BaPdZnSn2 [P4/nmm, no. 129]; DFT-r2SCAN; principal component of the electric field gradient at the barium site 6.05 ×10²¹ V/m²; asymmetry parameter of the electric field gradient at Ba 0.00; magnitude of the Ba quadrupole coupling constant 34.5 MHz; highest NQR transition frequency for Ba 17.3 MHz; principal component of the electric field gradient at the palladium site -3.04 ×10²¹ V/m²; asymmetry parameter of the electric field gradient at Pd 0.00
SrAg6Sb2 [P4/mmm]; DFT-r2SCAN; principal component of the electric field gradient at the strontium site 1.37 ×10²¹ V/m²; asymmetry parameter of the electric field gradient at Sr 0.00; magnitude of the Sr quadrupole coupling constant 10.1 MHz; highest NQR transition frequency for Sr 1.69 MHz; principal component of the electric field gradient at the antimony site 26.8 ×10²¹ V/m²; asymmetry parameter of the electric field gradient at Sb 0.00
Rb3PrBi2Se6 [C2/m]; r2SCAN+rVV10; principal component of the electric field gradient at the bismuth site -2.42 ×10²¹ V/m²; asymmetry parameter of the electric field gradient at Bi 0.01; magnitude of the Bi quadrupole coupling constant 24.7 MHz; highest NQR transition frequency for Bi 4.12 MHz
Ba2YS3 [C2/m, no. 12]; r2SCAN+rVV10; principal component of the electric field gradient at the yttrium site 1.07 ×10²¹ V/m²; asymmetry parameter of the electric field gradient at Y 0.37
HfMn4B2 [Cmmm, no. 65]; DFT-r2SCAN; principal component of the electric field gradient at the hafnium site -11.9 ×10²¹ V/m²; asymmetry parameter of the electric field gradient at Hf 0.12; magnitude of the Hf quadrupole coupling constant 967 MHz; highest NQR transition frequency for Hf 207 MHz; principal component of the electric field gradient at the boron site -0.31 ×10²¹ V/m²; asymmetry parameter of the electric field gradient at B 0.15
Lu(BH4)3 [Fm-3c, no. 226]; DFT-r2SCAN; principal component of the electric field gradient at the lutetium site 0.00 ×10²¹ V/m²; principal component of the electric field gradient at the boron site 0.01 ×10²¹ V/m²; asymmetry parameter of the electric field gradient at B 0.00; magnitude of the B quadrupole coupling constant 0.010 MHz; highest NQR transition frequency for B 0.005 MHz; principal component of the electric field gradient at the hydrogen site 1.73 ×10²¹ V/m²
CsLaZnSe3 [Cmcm, no. 63]; r2SCAN+rVV10; principal component of the electric field gradient at the cesium site 3.08 ×10²¹ V/m²; asymmetry parameter of the electric field gradient at Cs 0.92; magnitude of the Cs quadrupole coupling constant 0.255 MHz; highest NQR transition frequency for Cs 0.050 MHz; principal component of the electric field gradient at the lanthanum site 5.36 ×10²¹ V/m²; asymmetry parameter of the electric field gradient at La 0.13
CsTlAgTe2 [C2/m, no. 12]; r2SCAN+rVV10; principal component of the electric field gradient at the cesium site -3.95 ×10²¹ V/m²; asymmetry parameter of the electric field gradient at Cs 0.73; magnitude of the Cs quadrupole coupling constant 0.328 MHz; highest NQR transition frequency for Cs 0.066 MHz; principal component of the electric field gradient at the thallium site 24.7 ×10²¹ V/m²; asymmetry parameter of the electric field gradient at Tl 0.07
Ag6InF12 [R-3, no. 148]; DFT-r2SCAN; principal component of the electric field gradient at the silver site 6.61 ×10²¹ V/m²; asymmetry parameter of the electric field gradient at Ag 0.39; principal component of the electric field gradient at the indium site 3.36 ×10²¹ V/m²; asymmetry parameter of the electric field gradient at In 0.00; magnitude of the In quadrupole coupling constant 62.7 MHz; highest NQR transition frequency for In 10.4 MHz
Ag3SF [P2_1/c, no. 14]; DFT-r2SCAN; principal component of the electric field gradient at the sulfur site 5.09 ×10²¹ V/m²; asymmetry parameter of the electric field gradient at S 0.96; magnitude of the S quadrupole coupling constant 8.55 MHz; highest NQR transition frequency for S 4.89 MHz; principal component of the electric field gradient at the fluorine site 4.61 ×10²¹ V/m²; asymmetry parameter of the electric field gradient at F 0.83
ScPdAu4 [C2/m, no. 12]; DFT-r2SCAN; principal component of the electric field gradient at the scandium site 1.30 ×10²¹ V/m²; asymmetry parameter of the electric field gradient at Sc 0.37; magnitude of the Sc quadrupole coupling constant 6.92 MHz; highest NQR transition frequency for Sc 1.46 MHz; principal component of the electric field gradient at the palladium site 14.2 ×10²¹ V/m²; asymmetry parameter of the electric field gradient at Pd 0.03
Ni2Mn3W(PO4)6 [P1, no. 1]; r2SCAN+U; principal component of the electric field gradient at the tungsten site -4.57 ×10²¹ V/m²; asymmetry parameter of the electric field gradient at W 0.64
ZnSbF5 [Cc, no. 9]; DFT-r2SCAN; principal component of the electric field gradient at the zinc site 3.94 ×10²¹ V/m²; asymmetry parameter of the electric field gradient at Zn 0.98; magnitude of the Zn quadrupole coupling constant 11.6 MHz; highest NQR transition frequency for Zn 3.08 MHz; principal component of the electric field gradient at the antimony site -26.3 ×10²¹ V/m²; asymmetry parameter of the electric field gradient at Sb 0.13
SrPt2Al2 [I4/mmm, no. 139]; DFT-r2SCAN; principal component of the electric field gradient at the strontium site 5.00 ×10²¹ V/m²; asymmetry parameter of the electric field gradient at Sr 0.00; magnitude of the Sr quadrupole coupling constant 36.8 MHz; highest NQR transition frequency for Sr 6.14 MHz; principal component of the electric field gradient at the aluminum site -0.34 ×10²¹ V/m²; asymmetry parameter of the electric field gradient at Al 0.00
TiAs2O7 [P2_1/c, no. 14]; DFT-r2SCAN; principal component of the electric field gradient at the titanium site 1.29 ×10²¹ V/m²; asymmetry parameter of the electric field gradient at Ti 0.93; magnitude of the Ti quadrupole coupling constant 7.69 MHz; highest NQR transition frequency for Ti 1.50 MHz
CdGa2SnAs4 [I-42m, no. 121]; r2SCAN+rVV10; principal component of the electric field gradient at the tin site -2.58 ×10²¹ V/m²; asymmetry parameter of the electric field gradient at Sn 0.00; principal component of the electric field gradient at the arsenic site -11.5 ×10²¹ V/m²; asymmetry parameter of the electric field gradient at As 0.80; magnitude of the As quadrupole coupling constant 86.3 MHz; highest NQR transition frequency for As 47.6 MHz
C2H9N4NaO3S [P-1]; r2SCAN+rVV10; principal component of the electric field gradient at the sodium site 0.66 ×10²¹ V/m²; asymmetry parameter of the electric field gradient at Na 0.77; magnitude of the Na quadrupole coupling constant 1.65 MHz; highest NQR transition frequency for Na 0.902 MHz; principal component of the electric field gradient at the sulfur site 23.1 ×10²¹ V/m²; asymmetry parameter of the electric field gradient at S 0.34
BaGaSi [P6_3/mmc, no. 194]; DFT-r2SCAN; principal component of the electric field gradient at the gallium site 0.98 ×10²¹ V/m²; asymmetry parameter of the electric field gradient at Ga 0.00; magnitude of the Ga quadrupole coupling constant 4.05 MHz; highest NQR transition frequency for Ga 2.02 MHz; principal component of the electric field gradient at the silicon site -1.70 ×10²¹ V/m²; asymmetry parameter of the electric field gradient at Si 0.00
MnFe5Al6 [Cmmm, no. 65]; DFT-r2SCAN; principal component of the electric field gradient at the manganese site 4.67 ×10²¹ V/m²; asymmetry parameter of the electric field gradient at Mn 0.04; magnitude of the Mn quadrupole coupling constant 37.3 MHz; highest NQR transition frequency for Mn 11.2 MHz
CsHoSnCl6 [P312]; r2SCAN+rVV10; principal component of the electric field gradient at the cesium site -1.53 ×10²¹ V/m²; asymmetry parameter of the electric field gradient at Cs 0.00; magnitude of the Cs quadrupole coupling constant 0.127 MHz; highest NQR transition frequency for Cs 0.027 MHz; principal component of the electric field gradient at the tin site 1.18 ×10²¹ V/m²; asymmetry parameter of the electric field gradient at Sn 0.00
Cs4CrS4 [P4_2/nmc, no. 137]; r2SCAN+rVV10; principal component of the electric field gradient at the cesium site 6.16 ×10²¹ V/m²; asymmetry parameter of the electric field gradient at Cs 0.50; magnitude of the Cs quadrupole coupling constant 0.511 MHz; highest NQR transition frequency for Cs 0.107 MHz; principal component of the electric field gradient at the chromium site 1.20 ×10²¹ V/m²; asymmetry parameter of the electric field gradient at Cr 0.00
Li4SrYb2P4 [Immm]; DFT-r2SCAN; principal component of the electric field gradient at the lithium site 0.06 ×10²¹ V/m²; asymmetry parameter of the electric field gradient at Li 0.28; magnitude of the Li quadrupole coupling constant 0.058 MHz; highest NQR transition frequency for Li 0.029 MHz; principal component of the electric field gradient at the strontium site 5.29 ×10²¹ V/m²; asymmetry parameter of the electric field gradient at Sr 0.53
SrAuScSe3 [Cmcm, no. 63]; DFT-r2SCAN; principal component of the electric field gradient at the strontium site 2.10 ×10²¹ V/m²; asymmetry parameter of the electric field gradient at Sr 0.43; magnitude of the Sr quadrupole coupling constant 15.5 MHz; highest NQR transition frequency for Sr 2.54 MHz; principal component of the electric field gradient at the scandium site 2.02 ×10²¹ V/m²; asymmetry parameter of the electric field gradient at Sc 0.21
MgAl2 [P6_3/mmc, no. 194]; DFT-r2SCAN; principal component of the electric field gradient at the magnesium site -0.18 ×10²¹ V/m²; asymmetry parameter of the electric field gradient at Mg 0.00; magnitude of the Mg quadrupole coupling constant 0.844 MHz; highest NQR transition frequency for Mg 0.253 MHz
CaTaRh [P4/nmm, no. 129]; DFT-r2SCAN; principal component of the electric field gradient at the calcium site -1.23 ×10²¹ V/m²; asymmetry parameter of the electric field gradient at Ca 0.00; magnitude of the Ca quadrupole coupling constant 1.21 MHz; highest NQR transition frequency for Ca 0.260 MHz; principal component of the electric field gradient at the tantalum site 18.9 ×10²¹ V/m²; asymmetry parameter of the electric field gradient at Ta 0.00
Zr5Si3S [P6_3/mcm, no. 193]; DFT-r2SCAN; principal component of the electric field gradient at the silicon site 3.54 ×10²¹ V/m²; asymmetry parameter of the electric field gradient at Si 0.39; principal component of the electric field gradient at the sulfur site -2.90 ×10²¹ V/m²; asymmetry parameter of the electric field gradient at S 0.00; magnitude of the S quadrupole coupling constant 4.87 MHz; highest NQR transition frequency for S 2.44 MHz
PbHg3Br8 [C2/m, no. 12]; r2SCAN+rVV10; principal component of the electric field gradient at the lead site -13.0 ×10²¹ V/m²; asymmetry parameter of the electric field gradient at Pb 0.15
YZnAl [Pnma, no. 62]; DFT-r2SCAN; principal component of the electric field gradient at the yttrium site -3.70 ×10²¹ V/m²; asymmetry parameter of the electric field gradient at Y 0.48; principal component of the electric field gradient at the zinc site 3.62 ×10²¹ V/m²; asymmetry parameter of the electric field gradient at Zn 0.08; magnitude of the Zn quadrupole coupling constant 10.7 MHz; highest NQR transition frequency for Zn 3.20 MHz
Tl3VSb3Se8 [R-3m, no. 166]; r2SCAN+rVV10; principal component of the electric field gradient at the thallium site -9.91 ×10²¹ V/m²; asymmetry parameter of the electric field gradient at Tl 0.34; principal component of the electric field gradient at the vanadium site -0.75 ×10²¹ V/m²; asymmetry parameter of the electric field gradient at V 0.00; magnitude of the V quadrupole coupling constant 0.945 MHz; highest NQR transition frequency for V 0.203 MHz
MgRh3In2 [P-3m1, no. 164]; DFT-r2SCAN; principal component of the electric field gradient at the magnesium site -0.02 ×10²¹ V/m²; principal component of the electric field gradient at the indium site 0.10 ×10²¹ V/m²; asymmetry parameter of the electric field gradient at In 0.00; magnitude of the In quadrupole coupling constant 1.77 MHz; highest NQR transition frequency for In 0.296 MHz
ordered Sr2Ge0.5Si0.5 [R-3m, no. 166]; DFT-r2SCAN; principal component of the electric field gradient at the germanium site 0.012 ×10²¹ V/m²; asymmetry parameter of the electric field gradient at Ge 0.00; magnitude of the Ge quadrupole coupling constant 0.059 MHz; highest NQR transition frequency for Ge 0.010 MHz; principal component of the electric field gradient at the silicon site -0.005 ×10²¹ V/m²; asymmetry parameter of the electric field gradient at Si 0.00
C24H28N2 [P-1]; r2SCAN+rVV10; principal component of the electric field gradient at the nitrogen site -13.4 ×10²¹ V/m²; asymmetry parameter of the electric field gradient at N 0.04; magnitude of the N quadrupole coupling constant 6.63 MHz; highest NQR transition frequency for N 5.04 MHz